Calculated properties

non-crystalline In-Mg-Zn oxide with In, Mg and Zn in a 3:1:2 molar ratio was studied in hybrid DFT (HSE06) (remark: a learned potential made the glass; not checked against measurements), where its mean m_n* equals 0.252 m₀.